At the HSE level, (Fe_WV_Se) pair in suspended monolayer 2H-WSe₂ (remark: such sites, shapes and spins missed their lab check) shows a distance from the Fe atom to its nearest neighbour, Se (charge +1) of 2.42 Å, a Bader charge of the Fe atom (charge +1) of 0.72 e, a distance from the Fe atom to its nearest neighbour, Se (charge 0) of 2.41 Å, a Bader charge of the Fe atom (charge 0) of 0.88 e, a net spin moment (charge -1) of 3 μB and a distance from the Fe atom to its nearest neighbour, Se (charge -1) of 2.43 Å.

At the r2SCAN+rVV10 level, a Fe atom occupying a Ge lattice site in α-GeSe [#62] (remark: this charge state isn't settled) shows a distance from the Fe atom to its nearest neighbour, Se (charge 0) of 2.46 Å, a displacement of the Fe atom from the lattice site (charge 0) of 0.68 Å, a distance from the Fe atom to its nearest neighbour, Se (charge -3) of 2.47 Å and a displacement of the Fe atom from the lattice site (charge -3) of 0.21 Å.